First-principles data

Q: What does PET-MAD-S 1.6+D3(BJ) (machine-learned potential) give for CdSnAsSb [Cc, monoclinic]?
A: The bulk modulus is 49 GPa.

Q: What does r2SCAN+rVV10 give for the Mg4PdAl(100) surface [I422, tetragonal] (10.1 Å film) (remark: doubtful)?
A: The density of states within about 0.2 eV of the Fermi level is 0.425 states/eV per atom.

Task: estimate the PBEsol result for Bi substituting for Pb (site 1 of 3) in Pb6Se5Te [P-3m1] (1 in 18).
Answer: substitution energy 0.8 eV

Task: estimate the HSE06 result for a neutral Ag vacancy (5-fold site) in Ag3MnP2O8 [P-1] (42-atom cell).
Answer: mean outward shift of the defect site's first shell of neighbours 0.181 Å and largest shift of a host atom 0.377 Å

Task: estimate the r2SCAN+SOC result for iodine incorporated on the sulfur sublattice (IS) (site 1 of 3) in Pb5CdS3Se3 [Pmm2, orthorhombic] (1 in 6) (remark: doubtful: it includes the strain energy of another functional's geometry).
Answer: substitution energy 0.5 eV

Task: estimate the PBEsol result for a slab model of the (0001) surface of NbNi3 (about 13 Å thick, with Ti for the outermost Nb).
Answer: mean distance to the nearest neighbour 2.491 Å, height between the outermost atoms 10.47 Å and distance from a replaced site to the nearest atom of the rest of the film 2.517 Å

Q: What does r2SCAN give for a neutral missing vanadium atom (Va_V) in V2NiAu [P4/mmm, tetragonal] (32-atom cell, from the pure elements)?
A: The formation energy is 1.7 eV.

Task: estimate the LDA result for the RbBaBr3(100) surface [Pmmn, orthorhombic] (12.2 Å film) (remark: doubtful: it includes the strain energy of another functional's geometry).
Answer: surface energy 0.3 J/m2

Task: estimate the HSE06 result for AlB2N3 [Pm, monoclinic].
Answer: calculated widest gap near the Fermi level 4.560 eV and calculated gap between filled and empty levels 4.560 eV

Q: What does r2SCAN+rVV10 give for the Cr3Ru(110) surface [P4/mmm, tetragonal] (6.0 Å film) (remark: doubtful: the run may have ended in a false, metastable or unconverged electronic or spin state)?
A: The work function is 4.5 eV.

Task: estimate the HSE06 result for the ordered Cd0.8Hg0.2Se(100) surface [I-4m2, tetragonal] (8.6 Å film).
Answer: calculated band gap 1.9 eV

Q: What does PBEsol give for the La2NiGa10(101) surface [I4/mmm, tetragonal] (4.2 Å film)?
A: The density of states within about 0.2 eV of the Fermi level is 0.406 states/eV per atom.